Calculated properties

[PBEsol] Si: the Si(001) surface with 2 B, 1 P and 2 H added, and 2 Si removed, structure cbb449: E − E_start = 0.45 eV
[PBEsol] SiO2: α-quartz with 2 C and 1 N added, and 2 O removed, in charge state +1, structure 923f37: E − E_start = 0.69 eV
[PBEsol] AlN: AlN with 2 C and 1 H added, structure bfbf6c: E − E_start = 0.50 eV
[PBEsol] ZrO2: monoclinic ZrO2 with 2 O, 1 Si and 1 H added, and 1 Zr removed, in charge state −1, structure 38af7c: E − E_start = -0.03 eV